Simulation summary

- Sr3Ni2Sb4 (space group C2/m): r²SCAN+rVV10 elastic modulus c46 -1.2 GPa
- Ti6O11 (space group P-1): r²SCAN+U electron DOS effective mass 2.3 m_0, conduction-band effective DOS at 300 K 9e+19 cm^-3, energy separation to the next conduction band of the same spin 0.00 eV, exchange splitting between the conduction band minima of the two spin channels 0.07 eV, hole effective mass 7.3 m_0, hole DOS effective mass 3.4 m_0
- MnCu4In (space group P63mc): DFT (r2SCAN) In quadrupolar coupling constant CQ (absolute value) 51.1 MHz, highest zero-field quadrupole resonance frequency of the In nuclei 8.51 MHz
- Ti5IrZn2 (space group I4/mmm): DFT (r2SCAN) principal component of the electric field gradient at the zinc site 0.46 ×10²¹ V/m², asymmetry parameter of the electric field gradient at Zn 0.13, Zn quadrupolar coupling constant CQ (absolute value) 1.36 MHz, highest zero-field quadrupole resonance frequency of the Zn nuclei 0.406 MHz
- Fe6Rh3N (space group R-3m): DFT (r2SCAN) net magnetization 2.0 μB/atom
- HfZrO (space group P3m1): DFT (r2SCAN) Zr quadrupolar coupling constant CQ (absolute value) 4.85 MHz, highest zero-field quadrupole resonance frequency of the Zr nuclei 1.46 MHz, principal component of the electric field gradient at the oxygen site -1.54 ×10²¹ V/m², asymmetry parameter of the electric field gradient at O 0.00, O quadrupolar coupling constant CQ (absolute value) 0.955 MHz, highest zero-field quadrupole resonance frequency of the O nuclei 0.287 MHz
- La4Mn3RuSi4 (space group P-4m2): DFT (r2SCAN) (remark: metallic, and in good metals electrons carry most of the heat) B/G ratio 1.58, longitudinal sound velocity 4.33 km s⁻¹, transverse elastic wave velocity vt 2.54 km s⁻¹, average sound speed v_avg 2.81 km s⁻¹, Debye temperature θD 300 K, κ_min 0.67 W/m-K
- MnIn4SnSe8 (space group R3m): hybrid DFT (HSE06) theoretical E_gap 0.0 eV
- Zr2Ti3Ir (space group R-3m), 193Ir Mössbauer parameters: DFT (r2SCAN) isomer shift (IS) at the Ir site relative to Ir metal 2.41 mm/s
- Ba6PdAg5 (space group Cmmm): DFT (r2SCAN) Ba 5p orbital occupancy per atom 6.0, barycentre of the filled part of the Ba 5p band referenced to the Fermi energy -14.36 eV, Pd 4d orbital occupancy per atom 9.7, barycentre of the filled part of the Pd 4d band referenced to the Fermi energy -2.54 eV, Ag 4d orbital occupancy per atom 9.9, barycentre of the filled part of the Ag 4d band referenced to the Fermi energy -4.96 eV
- MnCoNiGe (space group F-43m): DFT (r2SCAN) CIELAB lightness L* 76, CIE 1976 a* coordinate -5, CIE b* 11, C* value in CIELAB color space 12
- BaZnGeSe4 (space group Ama2): r²SCAN+rVV10 shifted to the HSE06 gap zero-frequency electronic refractive index 2.40, high-frequency relative permittivity 5.75, n at 589 nm 2.55, long-wavelength birefringence 0.172, Δn at 589 nm 0.214, direct absorption onset at α = 1 μm⁻¹ 3.12 eV